1. Hf4MoPd3 [P4/mmm]: PBEsol formation energy -0.52 eV/atom
2. Pb4SnSSe4 [R3m]: HSE06 formation energy -0.55 eV/atom
3. Ca2Pt2In [C2/c]: r2SCAN formation energy -0.99 eV/atom
4. BaZnS2 [P42/m]: MACE-MPA-0 (machine-learned potential) formation energy -1.35 eV/atom
5. LaPuBr6 [P-3]: r2SCAN (remark: doubtful: it includes the strain energy of another functional's geometry) formation energy -2.25 eV/atom
6. TiTaW [P3m1]: LDA (remark: doubtful: it includes the strain energy of another functional's geometry) formation energy -0.03 eV/atom
7. La4Zn4SiGe3 [Imm2]: LDA (remark: doubtful: it includes the strain energy of another functional's geometry) formation energy -0.69 eV/atom
8. AgPd5Al9 [R3]: PBEsol formation energy -0.68 eV/atom